First-principles data

| compound | space group | system | method | remark | net spin moment of the cell [μB] | largest spin moment on one atom [μB] |
|---|---|---|---|---|---|---|
| WMoS2Se2 | Pm | N substituting for S (site 3 of 4), 12.5% N | DFT-PBE | doubtful | 0.000 | 0.000 |
| sulvanite-type copper tantalum sulfide | - | nickel on the copper site, 1 out of 12 | DFT-PBE | - | 0.998 | 0.598 |
| cubic cesium sodium yttrium fluoride (Cs<sub>2</sub>NaYF<sub>6</sub>) | Fm-3m, no. 225 | sulfur on the fluorine site, 16.7% S doping | SCAN | - | 1 | 0.554 |
| rhombohedral ZrSiC<sub>2</sub> | R3m, no. 160 | boron on the carbon site (next to 1 Si), at a (0001) biaxial strain of +3.6% (ordered structure's axes), site fraction 1/14 | mBJ | - | 1 | 0.318 |